| Formula | Case | Functional | Remark | Mean electrostatic potential at the upper layer's atoms minus the lower's [mV] |
|---|---|---|---|---|
| 2L α-In2Se3 (AbBcA/BaCcB, tetrahedral sides outward) | biaxial strain of -4%, stacking sequence read from the bottom up, capital letters denote anions | HSE06 on r²SCAN+rVV10 geometries | not checked against measurements; a layer's own planes slip at some shifts, so it may keep its form only by symmetry | 11.2 |